First-principles data

Within r2SCAN, Ir6 Sc1 Y5 (Cmmm) is found to have a Fermi-level DOS projected onto Y 4d orbitals (per eV per Y atom) of 0.13, a Fermi-level DOS projected onto Sc 3d orbitals (per eV per Sc atom) of 0.14 and a Fermi-level DOS projected onto Ir 5d orbitals (per eV per Ir atom) of 0.35. Within r2SCAN, Ba3 Ge4 In4 (Immm) is found to have a volume of 28.8 Å³ per atom. Within r2SCAN, Na2 S1 (P63/mmc) is found to have a m*_DOS (electrons) of 0.27 mₑ, a conduction band effective density of states Nc at 300 K of 3.6e+18 cm⁻³, a splitting between the lowest and second-lowest conduction bands of 1.74 eV, an effective mass (holes) of 0.78 mₑ, a hole density-of-states effective mass of 1.0 mₑ and an effective DOS Nv (T = 300 K) of 2.6e+19 cm⁻³. Within r2SCAN, Fe2 Ni1 (C2/m) is found to have a D(EF) of 0.81 per eV per atom. Within r2SCAN, Hf1 N5 Y4 (I4) is found to have an yttrium electric field gradient (Vzz) of 4.09 ×10²¹ V/m², an Y quadrupolar asymmetry parameter ηQ of 0.20, a hafnium electric field gradient (Vzz) of 22.8 ×10²¹ V/m², a Hf quadrupolar asymmetry parameter ηQ of 0.00, an unsigned quadrupole coupling constant (QCC) of Hf of 1855 MHz and a highest pure quadrupole resonance frequency of hafnium of 398 MHz. La5 Ni1 O16 Re3 (P-1) was studied in r²SCAN+U, where its slope of Eg versus pressure equals -4.0 meV/GPa, its theoretical hydrostatic deformation potential of the gap (dE_g/dlnV) equals 0.61 eV, its theoretical volume deformation potential of the minimum direct band gap equals 0.43 eV, its slope of ln(magnetic moment) vs. ln(volume) equals 0.10 and its bulk modulus B equals 152 GPa. NaPb2AcS4 (I4/mmm) was studied in r²SCAN shifted to the HSE06 gap with spin–orbit coupling, where its no(589 nm) equals 3.50 and its n (E ∥ c, λ = 589 nm) equals 3.60. Cu1 Ir4 Si3 Y2 (P-4m2) was studied in r2SCAN, where its stiffness coefficient c11 equals 252 GPa, its stiffness coefficient c12 equals 161 GPa, its stiffness coefficient c13 equals 154 GPa, its stiffness coefficient c33 equals 259 GPa, its stiffness coefficient c44 equals 47.7 GPa and its stiffness coefficient c66 equals 84.5 GPa. Within r²SCAN+rVV10, As1 Hf4 Te5 (C2/m) is found to have a number of 5s electrons per tellurium atom in filled states of 1.7, an occupied Te 5s band center relative to the Fermi level of -11.60 eV, a number of 5p electrons per tellurium atom in filled states of 4.4 and an occupied Te 5p band center relative to the Fermi level of -3.19 eV. Ag1 Au1 Zn3 (Pnma) was studied in r2SCAN, where its lightness in the CIE L*a*b* color space equals 89, its CIELAB a* equals 2, its yellowness (b*) equals 4 and its metric chroma C*ab equals 4. Ga1 La2 Pd6 (P-3m1) was studied in r2SCAN, where its unscreened Drude plasma energy equals 3.84 eV, its lowest unscreened intraband plasma energy over electric-field directions equals 3.30 eV, its lowest bulk plasmon energy equals 9.61 eV, its solar absorptance αs (opaque) equals 47 %, its visible light transmission (VLT) through a 10 nm film equals 22 % and its energy width ΔE of the hyperbolic window equals 0.00 eV. Within r2SCAN, Cu2 Zn9 Zr1 (I41/amd) is found to have an ε2^inter(0.5 eV) of 77, an ε2^inter(0.75 eV) of 48, an ε2^inter(1 eV) of 42, an ε2^inter(1.25 eV) of 33, an ε2^inter(1.5 eV) of 31 and an ε2^inter(2 eV) of 27. Within r2SCAN, Al2 Co3 Cu1 Zr2 (P3m1) is found to have a number of 4d electrons per zirconium atom in filled states of 3.2, an occupied Zr 4d band center relative to the Fermi level of -2.22 eV, a number of 3d electrons per cobalt atom in filled states of 7.8, an occupied Co 3d band center relative to the Fermi level of -2.06 eV, a number of 3d electrons per copper atom in filled states of 9.6 and an occupied Cu 3d band center relative to the Fermi level of -3.55 eV. Within r²SCAN+rVV10, CaCd3I8 (R-3m) is found to have a number of 4d electrons per cadmium atom in filled states of 10, an occupied Cd 4d band center relative to the valence band maximum of -7.63 eV, a number of 5p electrons per iodine atom in filled states of 5.6 and an occupied I 5p band center relative to the valence band maximum of -1.33 eV. Sr3Sc2O5Te (P4/mmm) was studied in r2SCAN, where its K/G equals 1.80, its longitudinal speed of sound equals 5.63 km s⁻¹, its transverse wave speed cT equals 3.18 km s⁻¹, its average speed of sound equals 3.54 km s⁻¹, its Debye temperature equals 407 K and its glass limit of κ_lat equals 1.0 W/(m·K). Cu1 La1 Rh1 Si2 (I-4m2) was studied in r2SCAN, where its real permittivity ε′ at 633 nm equals 0.00 and its ε″(633 nm) equals 9.1.